Simulation summary

At the ωB97M-V/SMD//B3LYP-D4 with no outer waters level, aqueous [Mo(C6H5O7)(H2O)3] (octahedral, quartet, ligand bound by 1 alcohol O and 2 carboxyl O, protonated at carboxyl O; ligand, in any protonation state: citrate) shows a HOMO energy level (E_HOMO) of -8.139 eV, a LUMO energy (may be a diffuse state) of 0.520 eV, a solvation energy from a continuum solvent model of -349.6 kJ/mol and a molecular dipole moment of 28.21 D.
According to ωB97M-V/SMD//B3LYP-D4 with no outer waters, [Mn(C2O4)2(H2O)2]2- (solvent: water) (distorted octahedral, sextet, ligand bound by 4 carboxyl O; ligand, in any protonation state: oxalate) has a HOMO energy level (E_HOMO) of -8.371 eV, a LUMO energy (may be a diffuse state) of 0.743 eV, a solvation energy from a continuum solvent model of -894.3 kJ/mol and a dipole moment about the center of mass of 20.68 D.
At the ωB97M-V/SMD//B3LYP-D4 with no outer waters level, the monocation [Ti(SO4)(H2O)5]⁺ in water solution (octahedral, doublet, ligand bound by 1 sulfuryl O; ligand, in any protonation state: sulfate) shows a HOMO energy level (E_HOMO) of -9.204 eV, a LUMO energy (may be a diffuse state) of 0.293 eV, a solvation energy from a continuum solvent model of -592.6 kJ/mol and a dipole moment about the center of mass of 31.89 D.
According to ωB97M-V/SMD//B3LYP-D4 with no outer waters, aqueous-phase [Sc(C10H12N2O8)(H2O)]− (distorted pentagonal bipyramidal, singlet, ligand bound by 2 amine N and 4 carboxyl O; ligand, in any protonation state: ethylenediaminetetraacetate) has a HOMO energy level (E_HOMO) of -9.847 eV, a LUMO energy (may be a diffuse state) of 0.682 eV, a solvation energy from a continuum solvent model of -326.2 kJ/mol and a dipole moment about the center of mass of 7.97 D.